Calculated properties

We ran GGA-PBEsol on monoclinic CdZn3S3Te (space group Cm, #8) and found that its wavenumber of the lowest-lying optical phonon at the Brillouin zone centre (negative if imaginary) is 25.73 cm-1.

We ran PBEsol+SOC on rhombohedral Al5Bi2As2Sb (space group R3m, #160) and found that its calculated energy band gap is 0.00 eV.

When ilmenite-type MnNiO3 is calculated with MS1, the magnetic moment is 0.20 μB/atom. Experimentally, it has a saturation moment per atom of 0.152 μB (0 K).

We ran HSE on hexagonal VRuGe (space group P-6m2, #187) and found that its heat of formation is -0.31 eV atom⁻¹.